Within DFT (r2SCAN), ZnSe (space group F-43m) doped with In to 1.4×10²¹ cm⁻³ (6.25% substitution of Zn) (periodic array of neutral dopants, at the undoped r2SCAN lattice, no spin-orbit coupling) (remark: not checked against measurements; its carriers are neither clearly free nor bound) is found to have a share of the conduction band edge on In of 16 % and a spin splitting of the conduction band edge (minority minus majority) of 0.158 eV.